First-principles data

Hg4SeS3 (Amm2) by Stillinger-Weber (force field) → highest Gamma-point phonon wavenumber of the calculated cell 441.5 cm-1, alloy formation enthalpy from the P42/mnm parent compounds HgS and HgSe 5.736 meV per atom
monoclinic Ag4PbSiS6 (Cm) by r2SCAN → highest Gamma-point phonon wavenumber of the calculated cell 526.0 cm-1, alloy formation enthalpy from the Cmc21 parent compounds Ag2PbS3 and Ag2SiS3 2.142 meV per atom
tetragonal CrIr (P4/mmm) by PET-OMat-S (machine-learned potential) → highest Gamma-point phonon wavenumber of the calculated cell 229.0 cm-1
monoclinic AlInSe2 (Cm) by r2SCAN → highest Gamma-point phonon wavenumber of the calculated cell 344.6 cm-1